DFT results

(0001) surface of α-Al$_{2}$O$_{3}$, hydroxylated with 15.3 bridging OH per nm², reaction O-H* + O-Al(acac)2* → (O)2Al(acac)* + Hacac (later ligand exchange; following O-H* + Al(acac)3 → O-Al(acac)2* + Hacac; the grafted Al is bonded to one O and two OH of the surface), simulation box cross-sectional area: 1.37 nm2; r2SCAN+rVV10; Hirshfeld charge on the reacting Al atom in the transition state 0.43 e; position of the slab's highest filled level on the vacuum scale following the reaction and release of any volatile product -5.00 eV; slab LUMO energy relative to vacuum after the reaction step (any gaseous product removed) -2.06 eV; reaction-induced change in the cell's outward surface dipole, with any gaseous byproduct removed, relative to the surface before the step 0.23 e Å